Simulation summary

compound  symmetry  case  theory  remark  result
amorphous InGaZnO₄ quenched at 270 K/ps  -  24 In atoms, quenched structure 3, no defects  r²SCAN with semicore states  such values missed their lab check, which had only other elements; a learned potential made the glass  mean absolute ¹¹⁵In NQCC (C_Q) over all In nuclei 242 MHz; average absolute nuclear quadrupole coupling constant (C_Q) of ¹¹⁵In for the 12 sites with 5-fold oxygen coordination 271 MHz; average absolute nuclear quadrupole coupling constant (C_Q) of ¹¹⁵In for the 12 sites with 6-fold oxygen coordination 213 MHz
N_O at the 180° (100) domain wall in tetragonal PbTiO₃  -  under SrTiO₃ epitaxial constraint on a and b, charge state -1, defect at (0.5, 0.5, 0) in paraelectric-cell coordinates, wall area per defect 65 Å², wall advancing as a flat plane  HSE06 on r²SCAN+rVV10 geometries  not checked against measurements; uncorrected for its images' field, which can attract the wall; may not be converged with the cell's length  energy barrier for the DW to step through the point defect, easy direction of motion 0.325 eV; activation energy for the domain wall to step through the defect (harder direction) 0.325 eV; Ea for domain-wall motion past the defect (overall, easy direction) 0.561 eV; highest overall energy barrier for domain-wall motion past the defect in the harder direction 0.563 eV
gaseous InCl2(PMe3)  -  name: dichloro(trimethylphosphine)indium  ωB97M-V//ωB97X-D3(BJ)  not checked against measurements  adiabatic ionization energy 6.32 eV
clean (111) surface of platinum  -  one impact of a neutral 4 eV Xe atom, polar angle of incidence 45°, impact parameters of 1.53 Å and 1.54 Å with respect to two first-layer Pt atoms, surface temperature 0 K, depth counted downward from the top host atom  r²SCAN molecular dynamics  one trajectory, not a mean  depth z of the projectile 1.3 fs into the simulation -4.39 Å; depth z of the projectile 27.2 fs into the simulation -3.93 Å; depth z of the projectile 53.7 fs into the simulation -3.47 Å; depth z of the projectile 80.2 fs into the simulation -3.00 Å; depth z of the projectile 107.2 fs into the simulation -2.55 Å; depth z of the projectile 136.3 fs into the simulation -2.16 Å
oxygen vacancy with incorporated hydrogen near the interface between amorphous Al₂O₃ and the amorphous In₃GaZn₂O₈ beneath it  -  within non-crystalline Al₂O₃, 5.2 Å from interface no. 1  HSE06  one site in one model  total spin magnetisation in charge state +1 0.00 μB; H–Al bond length, the shortest bond of the H atom, in charge state +1 1.699 Å; IAO atomic charge of H for the defect in charge state +1 -0.25 e
B–Sc pair replacing two host Al atoms at the 180° domain wall lying in the (112̄0) plane of wurtzite (P6_3mc) AlN  -  armchair IDB, q = 0, defect sites (0.333, 0.667, 0) and (-0.333, 0.333, -0.5) in the nonpolar reference cell, 1 complex per 107 Å² of boundary  r²SCAN+rVV10  -  shortest B bond length at the most stable site at the domain wall 1.58 Å; net Bader charge of B at its preferred position at the wall 2.19 e; shortest Sc bond length at the most stable site at the domain wall 2.03 Å; net Bader charge of Sc at its preferred position at the wall 1.89 e; shortest bond length of B in the energetically favoured domain 1.59 Å; net atomic charge of B from Bader analysis, preferred domain 2.18 e
aqueous oxidation of the Ge-Si bond of Ge(SiH3)(OH)2-SiH3 (a cluster model of SiGe) by peracetic acid with HF  -  microsolvated by 3 additional waters, 1 M etchant with its components preassociated, oxidation via a stepwise route  ωB97M-V/SMD//B3LYP-D4  this method missed its lab check  complexation free energy at 25 °C (reactant complex minus separated reactants) 20.3 kJ/mol; ΔG of TS1 for Si-O bond formation at 25 °C with respect to the separate reactants 78.8 kJ/mol; Gibbs free energy of the intermediate (bond intact) relative to the separated reactants at 25 °C 67.8 kJ/mol; Gibbs energy of the second transition state relative to the separated reactants (Ge-O forms, Ge-Si breaks, O-O breaks and H transfer, 25 °C) 73.4 kJ/mol; product-complex free energy at 25 °C, referenced to the free reactants -448.1 kJ/mol
diamond cubic Si  Fd-3m  interstitial Tc, in its lowest form at each charge  HSE06  -  relaxation volume ΔV_rel of the -1 charge state, Fermi energy at the valence band edge -0.1 Å^3; V_rel (q = -1, EF = CBM) 2.7 Å^3; rate of change of the formation energy with equibiaxial tensile strain in (001), charge -1, Fermi level at the top of the valence band 1 meV/%; linear coefficient of E_f(ε) for uniaxial stress in the [110] direction, ε > 0 in tension, charge state -1, εF at the VBM 1 meV/%
Si–N bond cleavage by aqueous H₂F₃⁻ in the silicon nitride cluster model Si(OH)₃-N(SiH₃)₂  -  3 additional explicit water molecules, 1 M etchant, associative mechanism  ωB97M-V/SMD//B3LYP-D4  this method missed its lab check; the change with temperature is unreliable; ωB97M-V's Si-N barriers are far below those from measured etch rates  largest free energy barrier at 80 °C measured from the reactants or any preceding minimum 62.4 kJ/mol; log10(k_Eyring/s⁻¹) per bond at 80 °C with 1 mol/L etchant 3.6
indium(III) arsenide (InAs)  F4̄3m, cubic  Ga on In's site at the coherent twin boundary on (111), rotation-type twin, total supercell charge 0  r2SCAN  -  Bader charge on Ga at the site closest to the fault plane 0.78 e; nearest-neighbor distance of Ga on the site nearest the fault plane 2.499 Å; Bader charge on Ga in the bulk-like region far from the fault 0.77 e; distance between Ga and its closest neighboring atom, far from the fault 2.497 Å; defect relaxation volume away from the fault, in the bulk-like region -12.5 Å^3
clean tungsten (110) surface  -  reaction HfCl4 → HfCl3* + Cl* at a full inhibitor layer of methanethiol (bound by MeSH → CH3S* + ½ H2; 8.1 per nm²), less one molecule per cell,, 1.48 nm² surface unit cell  r²SCAN+rVV10  not checked against measurements; a product has no bond to the surface, and might desorb; other bonds change too; the inhibitors move aside, over an unknown barrier; the reference layer relaxed to a lower form  reaction energy with the products still adsorbed, referenced to the separated reactants -0.69 eV
α-Al₂O₃ (0001) (hydroxylated, bridging OH: 15.3 nm⁻²)  -  surface O atom (bonded to H and 2 Al, and to Zr of the adsorbate; donating 2 H bonds to O; level with the adsorbate-free surface's top heavy atom; one of 3 alike) beside intact adsorbed ZrF4, adsorbed at a surface density of 0.73 × 10¹⁴ per cm²  r²SCAN+rVV10  -  r(O-H) 0.98 Å; d_min(O–Al) 1.85 Å; longest O–Al bond length 1.98 Å; length of the O-Zr bond to the adsorbed species 2.38 Å; shortest donated H···O hydrogen-bond length 2.03 Å
post-reaction complex of the ligand exchange SiH₂Cl₂ + AlH₃ → SiH₃Cl + AlH₂Cl in the gas phase  -  spin-zero state  ωB97X-D3(BJ)  -  entropy change from the isolated reactants at 298 K and 1 bar -125.5 J/(mol K); r(Cl–Al) for the extra bond linking the two reactants 2.49 Å; Mayer bond index of the additional Cl–Al bond joining the two reactants 0.37; q_Hirshfeld (first reactant fragment) 0.03 e
neutral Fe atom interacting with a neutral Hf atom in vacuum  -  lowest electronic state found, relative to the separated-atom limit  scalar-relativistic Hartree-Fock  not checked against measurements; lacks spin-orbit coupling, which matters here  two-body interaction energy at 1 Å separation 125.9 eV; two-body interaction energy at 1.1 Å separation 76.57 eV; two-body interaction energy at 1.2 Å separation 47.56 eV; two-body interaction energy at 1.3 Å separation 30.46 eV; two-body interaction energy at 1.4 Å separation 20.39 eV; two-body interaction energy at 1.5 Å separation 14.21 eV
monolayer MoS2  -  removal of one surface atom as S(g), surface unit cell of 1.40 nm²  HSE06//r²SCAN+rVV10  not checked against measurements; an upper bound  removal energy of the most easily removed site found, with surface species providing any ligands 5.93 eV
CH₂CNH on Rh(111)  -  -  rev-vdW-DF2  -  ΔZPE of adsorption 0.07 eV; Bader net charge Q_ads -0.36 e; Δφ on adsorption at 1.01 nm² per adsorbate -0.66 eV; largest harmonic frequency of the adsorbed species 3332 1/cm